Simulation summary

L10 CuAu was studied in r²SCAN, where its shear modulus equals 31 GPa and its Young's modulus (Y) equals 86 GPa. In the lab, CuAu (fcc, Fm-3m) shows a Young's modulus of 102.97 GPa (polycrystal). Within r²SCAN, MoGeSi (P4/nmm, #129) is found to have a shear modulus of 141 GPa and a Young's modulus (Y) of 337 GPa. Within r²SCAN, D024 ZrPd3 is found to have a shear modulus of 85 GPa and a Young's modulus (Y) of 222 GPa. HfNb3C (Pnma) was studied in r²SCAN, where its shear modulus equals 87 GPa and its Young's modulus (Y) equals 226 GPa. Within r²SCAN, ScNi6Zn6 (Immm, #71) is found to have a shear modulus of 60 GPa and a Young's modulus (Y) of 159 GPa. MgB2C2 (Ibam, #72) was studied in r²SCAN, where its shear modulus equals 80 GPa and its Young's modulus (Y) equals 205 GPa. Mo16Ni31Rh (Fmm2, #42) was studied in r²SCAN, where its shear modulus equals 103 GPa and its Young's modulus (Y) equals 272 GPa. GdCuS2 (P21/c, #14) was studied in r²SCAN, where its shear modulus equals 44 GPa and its Young's modulus (Y) equals 113 GPa.